Sc5AlN6 (C2/m), uniaxial strain ε = +0.5% along [100] | PBE (remark: doubtful: the gap is so narrow that the bands may be inverted) | direction-averaged hole mass mh (harmonic mean) 0.382 m_0
cubic ZrO2 | r2SCAN | direction-averaged hole mass mh (harmonic mean) 0.700 m_0
LiBiZr2Se6 (Pmm2), P = 1 GPa | PBEsol | direction-averaged hole mass mh (harmonic mean) 0.638 m_0
CsRbO (F-43m), -1.5% biaxial strain in the (001) plane | PBEsol (remark: doubtful) | direction-averaged hole mass mh (harmonic mean) 2.194 m_0
GaAlNP (Cm), (010) in-plane biaxial strain of -2% | PBEsol | direction-averaged hole mass mh (harmonic mean) 0.268 m_0 | strain energy Es 8.414 meV atom⁻¹ | ⟨σ∥⟩ (tension positive) -4.416 GPa
Ge8SSe3Te4 (Pm), uniaxial strain ε = +2.4% along [010] | GLLB-SC | direction-averaged hole mass mh (harmonic mean) 0.265 m_0
ordered Ca3P0.5As1.5 (R-3m) | PBEsol | direction-averaged hole mass mh (harmonic mean) 0.629 m_0 | Hill-averaged shear modulus GH 17.28 GPa | Hill Young's modulus EH 45.29 GPa | elastic modulus C11 59.76 GPa | elastic modulus C12 27.92 GPa
MgV2O6 (C2/m), [100] axis strained by +1.6%, remaining dimensions unchanged | PBEsol | direction-averaged hole mass mh (harmonic mean) 3.282 m_0 | strain energy Es 0.453 meV atom⁻¹ | uniaxial tensile stress (negative in compression) 0.925 GPa
TaVO5 (P21/m), (001) in-plane biaxial strain of +2.4% | PBE+D3(BJ) (remark: doubtful) | direction-averaged hole mass mh (harmonic mean) 2.167 m_0
Y3AlO6 (R3), uniaxial strain ε = -3.6% along [11-20] | PBE (remark: doubtful) | direction-averaged hole mass mh (harmonic mean) 2.197 m_0
ordered MoS1.5Se0.5 (P3m1), (0001) in-plane biaxial strain of -1.5% | PBE+D3(BJ) | direction-averaged hole mass mh (harmonic mean) 0.879 m_0 | strain energy Es 7.345 meV atom⁻¹ | ⟨σ∥⟩ (tension positive) -4.270 GPa
Si2GeO6 (C222), (001) in-plane biaxial strain of +3% | PBE (remark: doubtful) | direction-averaged hole mass mh (harmonic mean) 2.946 m_0 | strain energy Es 9.345 meV atom⁻¹